First-principles data

4H-Ag (uniaxially strained by -2.4% along [11-20]) was studied in r2SCAN+D3(BJ) (remark: doubtful), where its strain energy E_s equals 3.668 meV/atom.
SrSn4Se5 [Immm] (uniaxially strained by -3% along [010]) was studied in PET-OMAD-S (machine-learned potential), where its strain energy E_s equals 10.72 meV/atom and its uniaxial stress σ (positive in tension) equals -4.482 GPa.